Calculated properties

compound & space group & case & theory & remark & result \\
\hline
Al$_2$NiRh & #65 & - & MACE-MPA-0 (machine-learned potential) & - & C$_{44}$ 112.4 GPa; ν$_H$ 0.318; longitudinal sound velocity v$_l$ (polycrystalline) 6.452 km s⁻¹; polycrystalline transverse sound velocity 3.336 km s⁻¹; θ$_D$ from elastic constants 474.2 K \\
Co$_4$FeMn$_3$ & #229 & - & HSE06 & - & average DOS within approximately ±0.4 eV of the Fermi level 0.473 states/eV per atom; degree of spin polarisation around E$_F$ -56.53 %; G$_{VRH}$ 38.69 GPa; Young's modulus E in the Hill approximation 102.0 GPa; maximum zone-centre vibrational frequency of the computational cell 273.4 1/cm; largest local spin magnetic moment μ$_{spin}$ 3.885 μB \\
stannite Cu2CdSiTe4 & I-42m & - & optB88-vdW & - & mean atomic volume 29 Å3/atom \\
rock-salt SrO & Fm-3m & at 16 GPa & LDA (VWN) & doubtful & directional harmonic mean hole mass ⟨1/m$_h$*⟩⁻¹ 0.912 mₑ \\